At the hybrid DFT (HSE06) level, monoclinic CrC16S7F48 in Cm shows a calculated energy gap of 3.84 eV. At the r2SCAN+rVV10 level, the (110) orthorhombic LiCd2AlTe4 surface in Pmn21 shows a semilocal ionization energy of 5.59 eV and an electron affinity E_ea calculated with a semilocal XC functional of 3.33 eV.